r2SCAN predicts that In2AuNi3 [I4mm] has an average DOS within approximately ±0.2 eV of the Fermi level of 0.625 states/eV per atom.